DFT results

According to RPBE on rescaled PBEsol geometries, adsorbed atomic F on the (100) surface of Cu in Fm-3m (unreconstructed, with the step along [011], on the vicinal (9 -1 1) surface with terraces 11.4 Å wide, one F per 7.6 Å of step, with F in the terrace's middle, bonded to 2 Cu of the terrace) (remark: not checked against measurements) has a relative energy ΔE with respect to the most favorable terrace site of 0.00 eV. According to DFT-PBEsol, F atom adsorption on the (0001) surface of Ru in P63/mmc (unreconstructed vicinal (01-19) surface, close-packed A-type step (square microfacet), alternating A and B steps, average terrace width 10.5 Å, one F per 8.1 Å of step length, F at a step site bound to 2 step-edge Ru) (remark: not checked against measurements) has a relative energy ΔE with respect to the most favorable terrace site of -0.54 eV.